DFT results

[PBEsol] tetragonal (P42/nmc) HfO2 with Gd on 6.25% of the cation sites and compensating vacancies on 1.56% of the O sites, clamped to the polar phase's (001) plane at -3% biaxial strain, in its own lowest orientation, one quasi-random Hf30Gd2O63 cell (remark: the same calculation in r2SCAN+rVV10 missed its lab check): energy relative to the polar Pca21 film = 10.7 meV per formula unit
[r²SCAN+rVV10] monoclinic (P21/c) ZrO2 with Sn on 6.25% of the cation sites, clamped to the polar phase's (111) plane at -2% biaxial strain, in its own lowest orientation, one quasi-random Zr30Sn2O64 cell (remark: not checked against measurements; the monoclinic phase is strongly distorted): energy relative to the polar Pca21 film = -1.3 meV per formula unit
[LDA] monoclinic (P21/c) HfO2 with In on 6.25% of the cation sites and compensating vacancies on 1.56% of the O sites, clamped to the polar phase's (111) plane at +2% biaxial strain, in its own lowest orientation, one quasi-random Hf30In2O63 cell (remark: not checked against measurements): energy relative to the polar Pca21 film = -13.3 meV per formula unit
[r²SCAN+rVV10] antipolar orthorhombic Pbca Hf₀.₅Zr₀.₅O₂, clamped to the polar phase's (011) plane at -2% biaxial strain, in its own lowest orientation, one quasi-random Hf16Zr16O64 cell (remark: not checked against measurements): energy relative to the polar Pca21 film = -20.5 meV per formula unit